| compound | space group | method | result |
|---|---|---|---|
| YScAs | I4/mmm | r2SCAN meta-GGA | nearest-neighbour Sc–As distance 2.90 angstrom; nearest-neighbour Y–As distance 3.02 angstrom |
| KTlMn2Cl6 | C2/c | r2SCAN+U+rVV10 | nearest-neighbour Mn–Cl distance 2.33 angstrom; nearest-neighbour K–Cl distance 2.98 angstrom; nearest-neighbour Tl–Cl distance 3.10 angstrom |
| BiIrTe | P21/c | r2SCAN+rVV10 | nearest-neighbour Ir–Te distance 2.64 angstrom; nearest-neighbour Bi–Ir distance 2.71 angstrom |
| La2MnCo3 | Cmcm | r2SCAN meta-GGA | shortest Co–Co bond length 2.39 angstrom; nearest-neighbour Mn–Co distance 2.57 angstrom; nearest-neighbour La–Co distance 2.99 angstrom |
| Mg3Zn4Ga4 | Immm | r2SCAN meta-GGA | nearest-neighbour Zn–Ga distance 2.45 angstrom; nearest-neighbour Mg–Ga distance 2.97 angstrom; nearest-neighbour Mg–Zn distance 2.98 angstrom |
| BaAu2GeTe2Se2 | C2 | r2SCAN+rVV10 | nearest-neighbour Ge–Se distance 2.39 angstrom; nearest-neighbour Au–Se distance 2.48 angstrom; nearest-neighbour Au–Te distance 2.60 angstrom; nearest-neighbour Ba–Se distance 3.43 angstrom |
| MgVNi6 | P4/mmm | r2SCAN meta-GGA | shortest Ni–Ni bond length 2.45 angstrom; nearest-neighbour V–Ni distance 2.45 angstrom; nearest-neighbour Mg–Ni distance 2.52 angstrom |
| CaUV2O9 | Pmn21 | r2SCAN meta-GGA | nearest-neighbour V–O distance 1.63 angstrom; nearest-neighbour U–O distance 1.81 angstrom; nearest-neighbour Ca–O distance 2.35 angstrom |
| Co(VO)2(PO4)2·4H2O | P-1 | r2SCAN+U | nearest-neighbour H–O distance 0.98 angstrom; nearest-neighbour P–O distance 1.54 angstrom; nearest-neighbour V–O distance 1.60 angstrom; nearest-neighbour Co–O distance 2.06 angstrom |
| SrIn4S7 | Pmmn | r2SCAN+rVV10 | nearest-neighbour In–S distance 2.44 angstrom; nearest-neighbour Sr–S distance 3.03 angstrom |
| Bi2CuVO7 | P-1 | r2SCAN meta-GGA | nearest-neighbour V–O distance 1.68 angstrom; nearest-neighbour Cu–O distance 1.82 angstrom; nearest-neighbour Bi–O distance 2.28 angstrom |
| Ca2AuZn | Amm2 | r2SCAN meta-GGA | nearest-neighbour Au–Zn distance 2.66 angstrom; nearest-neighbour Ca–Zn distance 3.13 angstrom; nearest-neighbour Ca–Au distance 3.15 angstrom |
| Hf2Co | I4/mcm | r2SCAN meta-GGA | nearest-neighbour Hf–Co distance 2.68 angstrom |
| TiNbSe4 | C2/m | r2SCAN+rVV10 | nearest-neighbour Ti–Se distance 2.56 angstrom; nearest-neighbour Nb–Se distance 2.59 angstrom |
| Ba4Ge3S9Cl2 | P63 | r2SCAN+rVV10 | nearest-neighbour Ge–S distance 2.16 angstrom; nearest-neighbour Ba–Cl distance 2.96 angstrom |
| Pb2CoTeO6 | P-1 | r2SCAN+U | nearest-neighbour Te–O distance 1.93 angstrom; nearest-neighbour Co–O distance 2.10 angstrom; nearest-neighbour Pb–O distance 2.59 angstrom |
| C6H12CaCoO12 | C2/c | r2SCAN+U+rVV10 | nearest-neighbour H–O distance 0.97 angstrom; nearest-neighbour H–C distance 1.09 angstrom; nearest-neighbour C–O distance 1.26 angstrom; nearest-neighbour Co–O distance 2.06 angstrom; nearest-neighbour Ca–O distance 2.37 angstrom |
| Ag3SAt | P21 | r2SCAN+rVV10 | nearest-neighbour Ag–S distance 2.51 angstrom; nearest-neighbour Ag–At distance 2.89 angstrom |
| NiRh2Al3 | P4/mmm | r2SCAN meta-GGA | nearest-neighbour Ni–Al distance 2.50 angstrom; nearest-neighbour Rh–Al distance 2.57 angstrom |
| K3PaV2S6 | C2/m | r2SCAN meta-GGA | nearest-neighbour V–S distance 2.57 angstrom; nearest-neighbour Pa–S distance 2.67 angstrom; nearest-neighbour K–S distance 3.08 angstrom |
| InSn4Bi | C2/m | r2SCAN meta-GGA | nearest-neighbour Sn–Bi distance 3.10 angstrom; shortest Sn–Sn bond length 3.10 angstrom; shortest In–In bond length 3.14 angstrom |
| Sc2Hf3Zr2 | C2/m | r2SCAN meta-GGA | shortest Sc–Sc bond length 2.81 angstrom; nearest-neighbour Sc–Hf distance 2.98 angstrom; nearest-neighbour Hf–Zr distance 3.04 angstrom |
| Cs2MnGaS4 | Fddd | r2SCAN+rVV10 | nearest-neighbour Ga–S distance 2.28 angstrom; nearest-neighbour Mn–S distance 2.29 angstrom; nearest-neighbour Cs–S distance 3.57 angstrom |
| Li2ZrWN4 | Pmn21 | r2SCAN meta-GGA | nearest-neighbour W–N distance 1.86 angstrom; nearest-neighbour Li–N distance 2.07 angstrom; nearest-neighbour Zr–N distance 2.08 angstrom |